Crystal & Symmetry & Case & Theory & Remark & Result & experiment \\
\hline
(101)-oriented NaLiInBi surface & P4/nmm & - & DFT (r2SCAN) & - & γ$_{surf}$ 0.36 J/m^2 & - \\
In$_{5}$O$_{2}$ & P-3m1 & spin-orbit: if heavy & anisotropic Eliashberg theory in r²SCAN & - & anisotropic Migdal–Eliashberg critical temperature T$_{c}$ (r²SCAN, SOC-corrected where applicable) 4.9 K & - \\
B9C7N8 & R3m & - & DFT (r2SCAN) & the magnetic order is undecided & largest atomic magnetic moment 0.08 μ_B; spontaneous magnetization 0.03 T; modulus of the electron spin polarization P(E$_{F}$) 53 % & - \\
BaGe$_{2}$B$_{6}$ & R3m & - & DFT (r2SCAN) & - & formation energy per atom -0.13 eV/atom & - \\
MgAu4Cd3 & Im-3m & - & DFT (r2SCAN) & - & atomic volume 18.6 A^3/atom & - \\
Zr3Nb2Os3 & P63/mcm & - & DFT (PBEsol) & - & atomic volume 17.9 A^3/atom & - \\
Sc$_{3}$Os$_{3}$Ge$_{2}$B & Pnma & - & DFT (r2SCAN) & - & atomic volume 15.6 A^3/atom & - \\
Mo$_{2}$Si$_{5}$ & I4/mmm & - & DFT (PBEsol) & - & formation energy per atom -0.33 eV/atom & - \\
Li$_{2}$MgCdBi$_{2}$ & P-4m2 & - & r²SCAN+rVV10 with the gap of HSE06, with independent particles & - & extinction coefficient κ of the film at a wavelength of 365 nm 2.29; refractive index n of the film at 365 nm 4.12 & - \\
antifluorite dirhodium phosphide & - & - & r²SCAN, from the Fermi surface & - & average plasma frequency 6.88 eV & - \\
Sr$_{2}$HfZrN$_{4}$ & R-3m & temperature: 300 & Boltzmann equation in r²SCAN & - & Tr(κ$_{L}$)/3 at 300 K from DFT (r2SCAN) and the Boltzmann transport equation 4.87 W/m-K; lattice thermal conductivity along the least conductive direction at 300 K (BTE, r2SCAN) 3.81 W/m-K; κ$_{L}$ anisotropy (max/min) at 300 K from the r²SCAN phonon BTE 1.42; average phonon broadening relative to mode frequency at 300 K from the BTE with the r2SCAN functional 4.44 %; r2SCAN BTE coherent share of κ$_{lat}$ at 300 K 8.88 % & - \\
(10-1)-oriented KNa$_{3}$Ta$_{4}$Si$_{8}$O$_{28}$ surface & P1 & - & DFT (r2SCAN) & perhaps lowered by a distortion & γ$_{surf}$ 1.23 J/m^2 & - \\
ScB$_{4}$ & P4/mbm & - & DFT (r2SCAN) & - & ρ(300 K) 34.2 uOhm cm & - \\
Y4Cu2O7 & C2/m & temperature: 300 & Boltzmann equation in PET-OMat, on a structure that the potential relaxed and DFT didn't & - & MLIP-BTE ⟨κ$_{lat}$⟩ at 300 K 5.39 W/m-K; MLIP-BTE lattice thermal conductivity κ$_{L}$ in the best-conducting direction at 300 K 5.89 W/m-K; min. principal κ$_{L}$ (300 K, BTE, MLIP) 5.02 W/m-K; MLIP-based Boltzmann-transport lattice thermal conductivity anisotropy (highest/lowest direction) at 300 K 1.17; mean phonon thermal conductivity κ$_{ph}$ at 300 K for isotopically pure material (Boltzmann transport, machine-learned force field) 5.43 W/m-K; mean relative phonon linewidth at 300 K (BTE, machine-learning potential) 2.31 % & - \\
SrCo$_{2}$(AsO$_{4}$)$_{2}$ & P-1 & - & r²SCAN+U & - & formation energy per atom -1.84 eV/atom & - \\
Rb$_{3}$ReO$_{5}$ & P-1 & - & r²SCAN0 & - & decomposition energy (negative if stable) 36 meV per atom & - \\
CuAsTeSe & P2$_{1}$/m & - & r²SCAN+rVV10 & - & formation energy per atom -0.10 eV/atom & - \\
MgZn2BeO4 & I-42m & - & hybrid DFT (HSE06) & - & calculated band-gap energy 3.99 eV & - \\
silica & R-3c & temperature: 300 & Boltzmann equation in PET-MAD, on a structure that the potential relaxed and DFT didn't & - & MLIP-BTE ⟨κ$_{lat}$⟩ at 300 K 19.00 W/m-K; MLIP-BTE lattice thermal conductivity κ$_{L}$ in the best-conducting direction at 300 K 21.31 W/m-K; min. principal κ$_{L}$ (300 K, BTE, MLIP) 17.85 W/m-K; MLIP-based Boltzmann-transport lattice thermal conductivity anisotropy (highest/lowest direction) at 300 K 1.19; mean phonon thermal conductivity κ$_{ph}$ at 300 K for isotopically pure material (Boltzmann transport, machine-learned force field) 19.05 W/m-K; mean relative phonon linewidth at 300 K (BTE, machine-learning potential) 0.70 % & SiO2 (amorphous, fused silica): thermal conductivity = 1.4 W/(m K) (bulk) \\
NiPd(BO3)2 & R-3 & temperature: 300 & Boltzmann equation in r²SCAN+U & - & mean relative phonon linewidth at 300 K (BTE, r2SCAN+U) 0.81 %; relative contribution of phonon coherences to the lattice thermal conductivity at 300 K (BTE, r2SCAN+U) 0.86 % & - \\
(100)-oriented Ca$_{3}$ZrTi$_{2}$Si$_{3}$O$_{15}$ surface & C2/c & - & DFT (r2SCAN) & - & VBM depth below vacuum 6.74 eV & - \\
WNiB$_{2}$ & C2/m & - & DFT (r2SCAN) & - & net magnetization 0.00 μB per atom & - \\
molybdenum diboride & I4$_{1}$/amd & - & DFT (r2SCAN) & - & net magnetization 0.00 μB per atom & - \\
LiNbRhTl & F-43m & - & DFT (r2SCAN) & - & compression modulus 147 GPa & - \\